formula & system & functional & remark & height of the mobile cation above the layer's middle [Å] \\
\hline
a CuInP2S6-type monolayer of CuLaP2S6 & relaxed from a polar start, dipole pointing down & r2SCAN+rVV10 & this method missed its lab check; another form is lower than the polar one & 1.309 \\